DFT results

| Formula | Space group | System | Functional | Remark | Result |
|---|---|---|---|---|---|
| TiFe4Ni15 | P4/mmm | - | r2SCAN | - | theoretical VBM–CBM gap 0.00 eV |
| AlB2-type ThAl2 | - | - | r2SCAN, for the best-conducting or the mean polarisation | above a zero of ε1 at 0.48 eV that is too damped to count | lowest plasmon resonance energy (max-conductivity or avg. polarization) 13.90 eV |
| MgHfN2 | I41/amd | - | Boltzmann equation in the hybrid HSE06 | - | relative coherence contribution to the lattice thermal conductivity at 300 K (BTE, HSE06) 1.94 %; ratio of maximum to minimum directional lattice thermal conductivity at 300 K from the Boltzmann transport equation with HSE06 1.15; min. principal κ_L (300 K, BTE, HSE06) 14.01 W m-1 K-1; average fractional linewidth Γ/ω at T = 300 K from the HSE06 phonon BTE 1.58 %; orientation-averaged phonon thermal conductivity at 300 K calculated with the HSE06 hybrid functional 15.4 W m-1 K-1 |
| ErFe3(BO3)4 | R32 | - | r2SCAN+U | 4f moments left out | magnetic moment 0.00 Bohr magnetons per atom |
| Fe7Ir | Im-3m | - | r2SCAN | - | maximum magnetic moment on an individual atom 2.92 Bohr magnetons; spontaneous magnetization 2.38 T; abs(P(E_F)) 66 %; lowest energy among non-FM spin configurations, referenced to FM 159 meV per magnetic atom |
| HgZn2Te3 | Imm2 | temperature: 300 | r2SCAN | - | r2SCAN BTE lattice thermal conductivity along c at 300 K 2.09 W m-1 K-1 |
| LiTi(HAsO4)(AsO4) | Pc | temperature: 300 | Boltzmann equation in PET-MAD, on a structure that the potential relaxed and DFT didn't | - | κ_C/(κ_P + κ_C) at 300 K (phonon BTE, ML potential) 37.00 %; fraction of the scattering of heat-carrying phonons arising from four-phonon (4ph) processes at 300 K in a Boltzmann transport calculation with a machine learning interatomic potential (MLIP) 13.0 %; MLIP-BTE mean free path Λ_50 at 50% thermal conductivity accumulation at 300 K 8.6 nm; a-axis lattice thermal conductivity at 300 K (BTE, machine-learned potential) 2.18 W m-1 K-1; lattice contribution to the thermal conductivity along b at 300 K (Boltzmann transport, ML interatomic potential) 1.83 W m-1 K-1; lattice thermal conductivity along [001] at 300 K obtained by solving the BTE with MLIP force constants 1.88 W m-1 K-1 |
| BaAu2GeSe4 | C2221 | carriers: electrons | HSE06 | - | minimum direct CB1–CB2 splitting near the CBM (HSE06, up to 5 eV) 0.52 eV |
| Sm2Fe15Al2N3 | R-3m | - | r2SCAN | 4f moments left out | maximum magnetic moment on an individual atom 2.74 Bohr magnetons; spontaneous magnetization 1.56 T; abs(P(E_F)) 28 %; lowest energy among non-FM spin configurations, referenced to FM 121 meV per magnetic atom |
| Sr5ZrTi4O15 | R-3m | - | HSE06 | - | ΔH_f -3.29 eV/atom |
| FeCoB | Fmmm | j: 0.95, double counting: fixed, bands: r2scan, kelvin: 600 | r2SCAN+DMFT at 600 K with J = 0.95 eV and a fixed double counting, paramagnetic, with an assumed rate for phonons | - | paramagnetic-state electrical resistivity at 600 K from dynamical mean-field theory 80 uOhm cm |
| Sc2Ti2O7 | Fd-3m | - | HSE06 | - | magnetic moment 0.00 Bohr magnetons per atom |
| CaMnPF (102) surface | P4/nmm | - | r2SCAN | - | ionization potential 3.46 eV |
| TlIn3Se4 | I422 | - | r2SCAN+rVV10 | - | cell volume per atom 27.6 Å³/atom |
| GaSbS4 | P2/m | temperature: 300, mass of: Ga, mass: 114.8 | Boltzmann equation in r2SCAN+rVV10, with Ga's mass set to 114.8 | - | wave-like tunneling fraction of the lattice thermal conductivity at 300 K from the Boltzmann transport equation in r2SCAN with the mass of one element altered 3.00 %; 4-phonon to total scattering rate ratio τ_4ph⁻¹/τ_tot⁻¹ for heat-carrying modes with one element's mass rescaled (phonon BTE, r2SCAN, 300 K) 5.0 %; phonon MFP at 50% κ_L accumulation at 300 K from the r2SCAN BTE with the atomic mass of one element modified 42.7 nm; κ_L along a at 300 K (BTE, r2SCAN, one element's mass modified) 6.29 W m-1 K-1; phonon thermal conductivity along the b axis at T = 300 K from r²SCAN Boltzmann transport calculations with the mass of one atomic species modified 6.70 W m-1 K-1; c-axis lattice thermal conductivity at 300 K from the Boltzmann transport equation in r2SCAN with the atomic mass of one element altered 1.67 W m-1 K-1 |
| Tm3S4 | Cmmm | - | r2SCAN+rVV10 | - | incompressibility 78 GPa |
| MgCd2Se3 | Imm2 | - | HSE06 | - | theoretical min. direct gap 2.12 eV |
| Ti4Rh3 | R-3 | - | r2SCAN | - | r.m.s. velocity on the Fermi surface 2.33 10⁵ m/s; a-axis plasma energy ħω_p 2.61 eV; Drude plasma frequency for E ∥ b 2.61 eV; ω_p,c 3.36 eV |
| Sc6AsS5 | C2/m | - | r2SCAN | - | spectral width of the transparent region above the lowest plasmon frequency 0.00 eV; energy width of the hyperbolic regime 0.00 eV; C* 46; lightness L* 62.5; redness (a*) 26; CIELAB b* 38 |
| Ba2BiIrO6 | R-3 | - | r2SCAN | - | magnetic moment 0.00 Bohr magnetons per atom |
| MgCd2ZnTe4 | I-4 | - | r2SCAN+rVV10 | - | phononic thermal conductivity κ_ph parallel to the crystallographic a axis at 300 K from the BTE at the r2SCAN level 4.73 W m-1 K-1; b-axis lattice thermal conductivity at 300 K from the Boltzmann transport equation with r2SCAN 4.73 W m-1 K-1; r2SCAN BTE lattice thermal conductivity along c at 300 K 4.38 W m-1 K-1; Λ at κ_cum/κ_L = 0.5 (r2SCAN phonon BTE, 300 K) 202.8 nm; r2SCAN-BTE orientationally averaged lattice thermal conductivity at 300 K in the isotopically pure limit 4.68 W m-1 K-1; proportion of heat-carrying phonon scattering due to four-phonon interactions in an r2SCAN BTE calculation at 300 K 22.0 % |
| Al2GeSe | I-42d | - | r2SCAN | - | cell volume per atom 23.6 Å³/atom |
| GaSiO3 | P-31m | - | r2SCAN+rVV10 | - | theoretical VBM–CBM gap 4.58 eV |
| Tl4SiS4 | Cc | - | HSEsol | - | ΔH_f -0.56 eV/atom |
| CuIn5Te8 | P-4 | (101) surface | r2SCAN+rVV10 | - | surface energy per unit area 0.48 J/m2 |
| Y2ScN3 | P-3m1 | - | HSE06 | - | a-axis lattice thermal conductivity at 300 K (BTE, HSE06) 12.77 W m-1 K-1; κ_lat along the b axis at 300 K from the phonon Boltzmann equation in HSE06 12.77 W m-1 K-1; κ_L along c at 300 K (HSE06, phonon BTE) 12.04 W m-1 K-1; mean free path above which phonons carry half of the heat at 300 K (Boltzmann transport, HSE06) 22.0 nm; average isotopically pure lattice thermal conductivity at 300 K (BTE, HSE06) 12.53 W m-1 K-1; proportion of heat-carrying phonon scattering due to 4-phonon interactions at 300 K (Peierls-Boltzmann equation, HSE06 hybrid functional) 8.4 % |
| MoPt3 | Pmmn | - | r2SCAN | - | degree of current spin polarization (negative when minority-spin dominated) 0.00 %; minimum plasma frequency over all directions 2.04 eV; largest principal value of the plasma frequency tensor 5.62 eV; ρλ 12.8 10⁻¹⁶ Ω m²; minimum ρλ over the transport axes 6.2 10⁻¹⁶ Ω m²; ρ × λ (worst-case axis) 46.6 10⁻¹⁶ Ω m² |
| Pr2NiTiO6 | P21/c | - | r2SCAN+U | - | calculated density 6.67 g/cm3; formation energy ΔE_cp relative to the most competing phases -31 meV/atom |
| SrTh2Te5 | P21/c | - | r2SCAN+rVV10 | - | magnetic moment 0.00 Bohr magnetons per atom |
| pyrochlore Dy2V2O7 | - | - | r2SCAN | 4f moments left out | maximum magnetic moment on an individual atom 0.84 Bohr magnetons; spontaneous magnetization 0.19 T; abs(P(E_F)) 100 %; lowest energy among non-FM spin configurations, referenced to FM 10 meV per magnetic atom |
| Cu2Ti3O8 | C2/m | - | derived from displacements and Berry phases for the dielectric response (r2SCAN+U) | - | lowest polar phonon frequency 108 cm⁻¹ |
| Y4NiS3 (10-1) surface | P2/c | no spin | r2SCAN | - | work function φ 2.85 eV |